At the r²SCAN level, B$_4$Co$_4$Gd [P4$_2$/n] shows a D$_{calc}$ of 7.99 g cm⁻³, a signed distance to the hull of all other phases (positive above) of -20 meV/atom, an E$_{coh}$ of 5.72 eV per atom and a total DOS at the Fermi energy of 0.37 per eV per atom.

According to r2SCAN+rVV10, INa$_6$Se [Amm2] has a ΔH$_f$ of -0.72 eV per atom.

According to optB86b-vdW, indium(I) iodide [Cmcm] has a magnetic moment per atom of 0.00 Bohr magnetons per atom.

According to GGA-PBEsol, KZn2As2 [#139] has a ΔH$_f$ of -0.31 eV per atom.

At the r²SCAN level, Ni$_4$P$_{16}$W [C2/c] shows a ΔH$_f$ of -0.31 eV per atom.

According to PBEsol with the coupling to phonons, Mg$_5$Sc$_3$ [Im$\bar{3}$m] has an electronic heat capacity coefficient γ$_{el}$ of 22.05 mJ/(mol K²).

According to GGA-PBE, SrCdAl [Imma] (wavelength: 300, thickness: 10) has a minimum plasma energy over polarizations of 4.58 eV, a power reflection coefficient at 300 nm of 58 %, a negative of the ratio of the real to the imaginary part of the permittivity at 300 nm of 0.73, a CIELAB lightness of 84, an a* of 0.00 and a b* component in CIE L*a*b* color space of 10.

According to r²SCAN, Al$_2$Ga$_4$O$_9$ [P$\bar{3}$c1] has a D$_{calc}$ of 5.70 g cm⁻³, a signed distance to the hull of all other phases (positive above) of 19 meV/atom and an E$_{coh}$ of 5.42 eV per atom.